{"compound": "α-quartz SiO2", "space_group": "P3_221, No. 154", "system": "Cu in an interstitial position (Cu_i), charge 0, spin 1/2, about C2 symmetry, nucleus: Si with 4 O at 1.64 to 1.71 Å and 1 Cu at 2.33 Å, 2.33 Å from the atom with the most spin", "method": "HSE06 hybrid DFT", "remark": "this charge is never the stable one; the isotropic part lacks core polarization", "²⁹Si Fermi contact term [MHz]": -247, "²⁹Si anisotropic HFCC A_aniso (A∥ = A_iso + 2A_aniso) [MHz]": -18.1}